Simulation summary

| compound | space group | method | remark | formation energy [eV per atom] | experiment |
|---|---|---|---|---|---|
| AuAgLa₂ | R3m | WC | - | -0.2 | - |
| Zn₂Ag₂CaBa | P3̄m1 | PET-MAD-S 1.6 (machine-learned potential) | - | -0.3 | - |
| BaCsCO₃F | P6̄m2 | r²SCAN+D4 | - | -2.6 | - |
| AlPd₆Ta | P4/mmm | LDA | - | -0.6 | - |
| Pt₄AsP₆N | P1 | HSE06 | - | -0.6 | - |
| ScCsSe₂ | R3̄m | LAK | doubtful: it includes the strain energy of another functional's geometry | -1.8 | - |
| TaSbO₅ | P4/nmm | HSE06 | - | -2.0 | - |
| PtRhLaCa | Amm2 | PBEsol | - | -0.7 | - |
| GaMoHfC | P3̄m1 | AM05 | - | -0.5 | - |
| In2S2Te | I41md | LDA | doubtful: it includes the strain energy of another functional's geometry | -0.5 | - |
| Ru₃V | Pm3̄m | LDA | - | -0.1 | - |
| CdK₂Te₂ | Ibam | PBEsol+D3(BJ) | doubtful: it includes the strain energy of another functional's geometry | -0.8 | - |
| Co10TiAl | Imm2 | LDA | doubtful: it includes the strain energy of another functional's geometry | -0.1 | - |
| Ti₂Ag₄S₂Te₃Se | P1 | r2SCAN | - | -0.6 | - |
| Lu₃YS₈ | P1 | rev-vdW-DF2 | doubtful: it includes the strain energy of another functional's geometry | -1.9 | - |
| TaVPt6 | Cmmm | r2SCAN | - | -0.6 | - |
| Ga₂Cu₂CaSr | P3̄m1 | WC | - | -0.3 | - |
| Mn₃N | P6̄m2 | PET-OMat-S (machine-learned potential) | - | -0.3 | Mn3N (phase not stated): formation enthalpy = -31.2 kcal/mol (298 K) |
| W₂Cr₃V | Amm2 | WC | doubtful: it includes the strain energy of another functional's geometry | 0.0 | - |
| Pb₄MgSe₂Te₃ | R3m | LDA | doubtful: it includes the strain energy of another functional's geometry | -0.3 | - |
| Ag₂NaRbSe₂ | P3̄m1 | PBEsol+D3(BJ) | - | -0.6 | - |
| Zr₂SnSe₃Te₃ | Cm | HSE06 | doubtful: it includes the strain energy of another functional's geometry | -0.9 | - |
| GaSbS₂ | P2/c | LDA | - | -0.5 | - |
| C40 TaGe2 | P6422 | LDA | - | -0.3 | - |
| Y₂S₃ | P3̄m1 | SevenNet-0 (machine-learned potential) | - | -2.0 | Y2S3 (P21/m): formation enthalpy = -1180 kJ/mol (298 K) |
| Cu₂InBa | R3m | r²SCAN+D3(BJ) | - | -0.1 | - |
| GaMgTlCl₆ | P312 | PBEsol | - | -1.4 | - |
| SnSi₆C | P4̄2m | LDA | doubtful: it includes the strain energy of another functional's geometry | 0.3 | - |
| SnAg₂Ca | Fm3̄m | r2SCAN | - | -0.3 | - |
| B₂S₂O₉ | C2 | SCAN+rVV10 | - | -1.9 | - |
| Ga₇P₅Sb₂ | R3m | r2SCAN | - | -0.4 | - |
| β-V₂O₅ | - | r2SCAN | doubtful: it includes the strain energy of another functional's geometry | -2.5 | V2O5 (Pmmn): formation enthalpy = -373 kcal/mol (298 K) |